According to PBE0-D3(BJ)//ωB97X-D3(BJ), the gas-phase dissociation SnMeBr → SnMe + Br (remark: not checked against measurements) has a BDE at 0 K of 3.47 eV.
At the r2SCAN-D4//ωB97X-D3(BJ) level, the gas-phase bond fission of SiOI2 yielding SiOI + I (remark: not checked against measurements) shows a BDE at 0 K of 2.65 eV.
At the r2SCAN-D4//ωB97X-D3(BJ) level, the gas-phase dissociation InH2(NEt2) → InH(NEt2) + H (remark: not checked against measurements) shows a BDE at 0 K of 2.89 eV.
At the r2SCAN-D4//ωB97X-D3(BJ) level, the gas-phase bond fission of SiI2 yielding SiI + I (remark: not checked against measurements) shows a BDE at 0 K of 2.85 eV.
According to CCSD(T)//ωB97X-D3(BJ), the gas-phase bond fission of BH(NH2)2 yielding B(NH2)2 + H (remark: not checked against measurements) has a BDE at 0 K of 4.57 eV.
At the PBE0-D3(BJ)//ωB97X-D3(BJ) level, the gas-phase bond fission of GeCl3(NiPr2) yielding GeCl2(NiPr2) + Cl (remark: not checked against measurements) shows a BDE at 0 K of 3.70 eV.
According to ωB97M-V//ωB97X-D3(BJ), the gas-phase dissociation AlMe2(nBu) → AlMe2 + nBu (remark: not checked against measurements) has a BDE at 0 K of 3.46 eV.
According to r2SCAN-D4//ωB97X-D3(BJ), the gas-phase dissociation Ir(EtCp)(C2H4)2 → Ir(C2H4)2 + EtCp (remark: not checked against measurements) has a BDE at 0 K of 3.59 eV.
At the ωB97M-V//ωB97X-D3(BJ) level, the gas-phase bond fission of CF2BrCF2Br yielding CF2BrCFBr + F (parent molecule: 1,2-dibromotetrafluoroethane) (remark: not checked against measurements) shows a BDE at 0 K of 4.92 eV.
At the CCSD(T)//ωB97X-D3(BJ) level, the gas-phase dissociation La(NH2)2 → La(NH2) + NH2 (remark: not checked against measurements) shows a BDE at 0 K of 3.73 eV.
At the PBE0-D3(BJ)//ωB97X-D3(BJ) level, the gas-phase dissociation HfCl2(NH3) → HfCl(NH3) + Cl (remark: not checked against measurements) shows a BDE at 0 K of 4.99 eV.
According to r2SCAN-D4//ωB97X-D3(BJ), the gas-phase dissociation Cl2 → Cl + Cl (parent molecule: chlorine) (remark: not checked against measurements) has a BDE at 0 K of 2.47 eV.